Task: estimate the r2SCAN+rVV10 result for CsGdS₄ in P4/nbm, #125.
Answer: conduction-band density-of-states effective mass 2.7 mₑ, effective conduction band density of states (300 K) 1.1e+20 cm^-3, ΔE to next CB (same spin) 0.23 eV, m_h* 0.57 mₑ, effective hole mass for density of states calculations 1.4 mₑ and effective valence band density of states (300 K) 4e+19 cm^-3

Q: What does r2SCAN+rVV10 give for NaLi₂PuCl₈ in P1̄, #2?
A: The Pu magnetic moment is 3.20 μB.

Task: estimate the r2SCAN+rVV10 result for KZn₂Cl₅ in P2₁/m, #11.
Answer: mean Bader atomic volume of potassium 21.4 Å³, mean Bader atomic volume of zinc 12.4 Å³ and mean Bader atomic volume of chlorine 32.9 Å³

Task: estimate the hybrid DFT (HSE06) result for C₂₈H₃₂O₄S₂ in P1̄, #2.
Answer: calculated bandgap energy 1.83 eV